First-principles data

[r2SCAN+rVV10] Mn(SeO3)2 [P21/c, #14]: transport spin polarization for the optimal current direction = 0.0 %, largest altermagnetic splitting between spin-up and spin-down bands = 0.00 eV, average altermagnetic (AM) splitting of opposite-spin bands = 0.000 eV, altermagnetic (AM) stabilisation energy ΔE = min(E_non-AM) − min(EAM) = -5.1 meV per magnetic atom
[PBE] Re2B3 [P63/mmc]: ΔHf = -0.38 eV atom⁻¹
[r2SCAN] SrZn2 [P4332, #212]: magnetization M = 0.00 μB/atom
[r2SCAN] KZnSb [P-6m2]: calculated density = 3.97 g cm⁻³, decomposition energy ΔEd (compound minus competing phases) = 12 meV atom⁻¹, cohesive energy Ec = 2.13 eV atom⁻¹
[r2SCAN] spinel CaCr2O4: computed direct gap Eg^dir = 2.75 eV
[r2SCAN+U] Al3VO6 [P-1]: average volume per atom = 8.9 A^3/atom
[r2SCAN+rVV10] RbMoO2F3 [Imma, #74]: calculated density = 3.94 g cm⁻³, decomposition energy ΔEd (compound minus competing phases) = -10 meV atom⁻¹, cohesive energy Ec = 4.88 eV atom⁻¹
[r2SCAN] Sm2Pt2Hg [P4/mbm, #127], element: H (remark: 4f levels left out): mean binding energy of hydrogen in the interstices = 0.12 eV atom⁻¹, volume increase of the H-filled structure relative to the unfilled host = 1.5 %, incorporated H content x (atoms/f.u.) = 0.5, energy above the convex hull of competing phases when fully loaded with hydrogen = 18 meV atom⁻¹, average volume change per H atom added = 3.4 Å³
[r2SCANh] Ni3O4 [Cmmm]: average volume per atom = 9.8 A^3/atom
[r2SCAN] NaLi2AlF6 [P42/n, #86]: magnetization M = 0.00 μB/atom
[r2SCAN] RbTlO2 [R-3m, #166]: average volume per atom = 16.8 A^3/atom
[HSE06] LiCo2O4 [I41/amd, #141]: computed direct gap Eg^dir = 2.39 eV, calculated density = 5.01 g cm⁻³
[r2SCAN] MgAu2S2 [I-42d, #122]: decomposition energy ΔEd (compound minus competing phases) = 101 meV atom⁻¹
[HSE06] Cu2Al2SeS3 [C2]: computed direct gap Eg^dir = 2.88 eV
[r2SCAN] Os2Si3 [P-4c2, #116]: calculated density = 11.01 g cm⁻³, decomposition energy ΔEd (compound minus competing phases) = 36 meV atom⁻¹, cohesive energy Ec = 6.46 eV atom⁻¹ [measured: Os2Si3 (orthorhombic Ru2Ge3 type, Pbcn): density 11.15 g/cm³ (X-ray density)]
[r2SCAN] LiFe3O6 [R3, #146]: calculated density = 4.77 g cm⁻³, decomposition energy ΔEd (compound minus competing phases) = 30 meV atom⁻¹, cohesive energy Ec = 4.86 eV atom⁻¹